a C dangling bond (backed by three Si, a C adatom on the hollow site) near the interface of SiO2 on the polar faces of 4H-SiC (model 3), 0.5 Å into the amorphous SiO2 from interface 1, the Si face, (0001), of 4H-SiC against SiO2, total charge 0, reaction: C• + H2 → C-H + H
functional: hybrid DFT (HSE06)
remark: one path at one site in one model; this method missed its lab check
transition-state energy relative to the isolated neutral dangling bond and gas-phase H2: 0.50 eV
ΔE(∞), reactants and products each at infinite separation: -0.19 eV